At the HSE06 hybrid DFT level, Ta3O8 (space group Pmc21, no. 26) (remark: the magnetic order is undecided) shows a maximum local magnetic moment of 0.79 Bohr magnetons, a μ_0M of 0.00 T and an E(lowest non-FM order) − E(FM) of -37 meV per magnetic atom. At the r2SCAN+U level, BaCuVO3(PO4) (space group Pnma, no. 62) shows a maximum local magnetic moment of 0.75 Bohr magnetons, a μ_0M of 0.00 T and an E(lowest non-FM order) − E(FM) of -1 meV per magnetic atom.